First-principles data

According to GFN1-xTB (tight binding), wurtzite boron arsenide has a hole effective mass m_h* harmonically averaged over directions of 0.263 m_e. Experimentally, unstrained C (diamond, Fd-3m) has a hole mass of 1.1 m_e (300 K). At the DFT-PBE level, diamond (carbon) (biaxially strained by -1.6% in the (001) plane) shows a hole effective mass m_h* harmonically averaged over directions of 0.337 m_e, an E(ε) − E(0) of 10.78 meV/atom and a mean in-plane stress σ_∥ (positive = tensile) of -19.40 GPa. According to DFT-PBE, ordered Ge0.5Si0.5O2 in I-4 (remark: doubtful) has a hole effective mass m_h* harmonically averaged over directions of 6.387 m_e. At the DFT-PBE level, hexagonal lithium phosphide in P63/mmc (biaxially strained by +2% in the (11-20) plane) shows a hole effective mass m_h* harmonically averaged over directions of 0.586 m_e. In the lab, ZnGeP2 (I-42d) shows a hole mass of 0.5 m_e (chalcopyrite). According to revTPSS, chalcopyrite-type zinc germanium phosphide has a hole effective mass m_h* harmonically averaged over directions of 0.198 m_e. At the DFT-PBEsol level, SrGaSiH in P3m1 (+2% biaxial strain in the (0001) plane, other dimensions held) (remark: doubtful: the gap is so narrow that the bands may be inverted) shows a hole effective mass m_h* harmonically averaged over directions of 0.566 m_e. At the DFT-PBE level, rock-salt strontium selenide in Fm-3m (-1.6% [110] uniaxial strain) shows a hole effective mass m_h* harmonically averaged over directions of 0.418 m_e. At the DFT-PBE level, ordered In0.5Al0.5N in R3m (biaxially strained by +1.6% in the (0001) plane) shows a hole effective mass m_h* harmonically averaged over directions of 0.331 m_e. According to PBE+D3(BJ), zinc silicon nitride in R3m (biaxially strained by -1.5% in the (0001) plane) has a hole effective mass m_h* harmonically averaged over directions of 0.628 m_e, a G_Hill of 93.85 GPa, a Hill-averaged Young's modulus of 242.6 GPa, a c11 of 350.7 GPa and a c12 of 127.2 GPa. At the optB88-vdW level, Ruddlesden-Popper barium orthostannate (remark: doubtful) shows a hole effective mass m_h* harmonically averaged over directions of 1.383 m_e. According to MS2, ordered Sn0.5Ge0.25Si0.25 in P-4m2 has a hole effective mass m_h* harmonically averaged over directions of 0.066 m_e. According to PBE+D3(BJ), cubic rubidium sulfide (biaxially strained by +0.8% in the (001) plane) (remark: doubtful) has a hole effective mass m_h* harmonically averaged over directions of 3.103 m_e.